Simulation summary

r2SCAN+rVV10 predicts that the reaction OH(surface) + HBr(g) → Br(surface) + H2O(g) on hydroxylated m-HfO$_{2}$(001) (7.6 bridging OH nm⁻²) after exchange of 1.9 OH nm⁻² for Br (1.05 nm² cell) (remark: not checked against measurements) has a mean reaction energy (from zero up to this coverage) of -0.03 eV and a mean reaction energy (from 0.9 per nm² up to this coverage) of -0.05 eV.